Calculated properties

Formula & Case & Functional & Remark & Result \\
\hline
tin substituting for zinc together with added hydrogen near the amorphous Al$_{2}$O$_{3}$/amorphous InGaZn$_{4}$O$_{7}$ interface & 0.3 Å into the amorphous InGaZn4O7 from interface 1 & HISS & one site in one model; a metastable level in HSE06; the same calculation in HSE06 missed its lab check & transition level above valence band of amorphous InGaZn4O7 (+2/+1) 1.86 eV \\
near-interfacial H_i defect in an a-HfO$_{2}$/a-InGaZn$_{4}$O$_{7}$ stack & 2.7 Å into the amorphous HfO2 from interface 1, bonded to 1 O at charge +1, bonded to 1 Ga + 1 Zn at charge -1 & HISS & one site in one model; a metastable level in HSE06; its depth differs with its charge; the same calculation in HSE06 missed its lab check & transition level above valence band of amorphous InGaZn4O7 (0/-1) 1.86 eV \\